Calculated properties

Calculations on Li8Bi2Po in Immm with r2SCAN yield an electron DOS effective mass of 0.45 m_0, an effective density of states for electrons at T = 300 K of 7.6e+18 per cm³, an E_CB2 − E_CB1 of 1.09 eV, an effective hole mass of 0.40 m_0, a density-of-states mass md* for holes of 1.3 m_0 and a NV (300 K) of 3.8e+19 per cm³.